Simulation summary

Crystal	Space group	Case	Functional	Remark	Result
AuNiHfSi2	I-4m2	-	rSCAN	-	mean density of states in a window of roughly ±0.4 eV centred on EF 0.329 states/eV per atom
NbVRu4Zn2	P4/mmm	1 + 1 superlattice	PBEsol	-	formation energy per atom -0.21 eV per atom
Sc2TaNbN4	R3m	2 + 2 superlattice	HSE06	-	V/N 10.8 Å³/atom
PtPdV	Pmmm	superlattice with a 1 + 1 repeat	r2SCAN	-	V/N 14.2 Å³/atom
CeZrS4	P4/mmm	1 + 1 superlattice	r2SCAN	-	V/N 21.9 Å³/atom
ZnNiSc	Imma	-	WC	-	mean density of states in a window of roughly ±0.4 eV centred on EF 0.797 states/eV per atom
AlFe3SiGe	Pmma	superlattice with a 2 + 2 repeat	HSE06	-	calculated energy band gap 0.00 eV
IrCoVSi3	R3m	superlattice with a 1 + 1 repeat	r2SCAN	-	density 7.534 g/cm3; nearest-neighbor distance averaged over all atoms 2.354 Å; unit-cell parameter a 3.906 Å; lattice constant c 19.33 Å; average distance from Co to its 8 nearest neighbors 2.360 Å; average distance from Ir to its 8 nearest neighbors 2.443 Å
GaInK2S4	C2	superlattice with a 1 + 1 repeat	r2SCAN	-	CBM effective mass 0.39 m₀
CrFeCoRu	I-4m2	3 + 3 superlattice	r2SCAN	doubtful	V/N 12.6 Å³/atom
MgGeSbAs	I212121	1 + 1 superlattice	HSE06	-	V/N 27.8 Å³/atom
Al2CuLiSe4	I-4	-	PBEsol	-	V/N 22.1 Å³/atom